First-principles data

crystal & symmetry & expt. & functional & modulus of rigidity [GPa] & tensile modulus [GPa] \\
\hline
KNa3(N3)4 & P422 & - & r2SCAN & 15 & 40 \\
LiAlO2 & Ia-3d & - & r2SCAN & 45 & 117 \\
SiB2S3 & R-3m & - & r2SCAN & 8 & 21 \\
Sn4MoO11 & P-1 & - & r2SCAN & 83 & 213 \\
K2MnV2O7 & P-421m & - & r2SCAN+rVV10 & 17 & 46 \\
Cs3CdGaO4 & P212121 & - & r2SCAN & 13 & 35 \\
Li2BeSnTe4 & I-4 & - & r2SCAN+rVV10 & 14 & 37 \\
Hf4Zr6Ir9AuGe2Sb8 & Cm & - & r2SCAN+rVV10 & 75 & 195 \\
pyrochlore silver antimonate & - & - & r2SCAN & 75 & 192 \\
Li2Sc2O & Fd-3m & - & r2SCAN+rVV10 & 16 & 44 \\
Cs5ScWO4(BO3)2 & P21 & - & r2SCAN & 10 & 26 \\
WMo(BO3)2 & R-3 & - & r2SCAN+U & 78 & 205 \\
6R-calcium disilicide & - & - & r2SCAN+rVV10 & 45 & 110 \\
ScGaAl2O6 & Pna21 & - & r2SCAN & 72 & 190 \\
CuAu-I ordered InGaAs2 & P-4m2 & - & r2SCAN+rVV10 & 36 & 91 \\
MgNbB4 & Immm & - & r2SCAN & 211 & 482 \\
ThReCo & Imma & - & r2SCAN & 39 & 107 \\
K4Mg2ZrTiSi4 & P-42m & - & r2SCAN & 19 & 47 \\
BaLa2O4 & Pnma & - & r2SCAN & 42 & 109 \\
SmHgW2O8 & P-1 & - & r2SCAN & 25 & 63 \\
zirconium oxide & Pbcn & ZrO2 (monoclinic, P21/c): shear modulus 96.5 GPa; ZrO2 (phase not stated): Young's modulus 200 GPa & r2SCAN & 63 & 164 \\
FeCo2 & I4/mmm & - & r2SCAN & 120 & 300 \\
Mg2IrSn & P42/mnm & - & r2SCAN+rVV10 & 47 & 120 \\
NiSb3 & Im-3 & - & r2SCAN & 39 & 101 \\
Ga6Sn2GeSe9 & P31m & - & r2SCAN+rVV10 & 15 & 39 \\
CsInSb3As & P1 & - & r2SCAN+rVV10 & 11 & 27 \\
Ag4NiCo2MnO8 & P312 & - & r2SCAN+U & 51 & 138 \\
Tc6GeSi & P4/mmm & - & PBEsol & 128 & 335 \\
Na2Pt3P & R-3m & - & r2SCAN & 59 & 153 \\
KLaTe2 & R-3m & - & r2SCAN+rVV10 & 17 & 43 \\
CdZnAs4 & Pc & - & r2SCAN+rVV10 & 28 & 72 \\
Ni2FeF6 & Pbcn & - & r2SCAN+U & 36 & 97 \\